According to PBEsol+DMFT, TiVGe (#46) has a largest lasting moment of a d shell in the paramagnet of 0.348 μB, a largest instantaneous moment of a d shell of 1.981 μB and a mass enhancement of the quasiparticles of 1.321.

According to PBEsol+DMFT, NbWSSe$_3$ (#156) (at p = 4 GPa) has a largest lasting moment of a d shell in the paramagnet of 0.217 μB, a largest instantaneous moment of a d shell of 1.707 μB and a mass enhancement of the quasiparticles of 1.123.